*CHCHCCH → *CHCCHC + *H over Ru(10-15) by rev-vdW-DF2 (remark: this method missed its lab check) => activation energy from the adsorbed reactant 0.35 eV
*CHNH2 → *CHNH + *H over Mo(110) by rev-vdW-DF2 (remark: this method missed its lab check) => activation energy from the adsorbed reactant 0.73 eV